Computed values

Within r2SCAN, TiGeSi2O8 (space group Immm, no. 71) is found to have a lowest optical phonon at the zone centre (negative if imaginary) of 130.4 cm⁻¹, a mean electronic relative permittivity of 4.378 and a long-wavelength refractive index (mean over directions) of 2.092.